First-principles data

| Crystal | Case | Method | Remark | Final-state contribution to the O 1s core-level shift relative to the substrate peak [eV] |
|---|---|---|---|---|
| (0001) face of wurtzite-structure ZnO after hydroxylation, carrying 5.6 OH bridges per nm² | surface O atom (bonded to Zn, and to Ti of the adsorbate; 0.6 Å above the adsorbate-free surface's top heavy atom) beside the adsorbed product of the step O-H* + Ti(OiPr)4 → O-Ti(OiPr)3* + iPrOH, surface coverage 0.92 nm⁻² | r2SCAN ΔSCF on r2SCAN+rVV10 geometries | its lab check passed, but had no case like this; the slab has an unscreened polarization field; the product may have lower forms | 0.10 |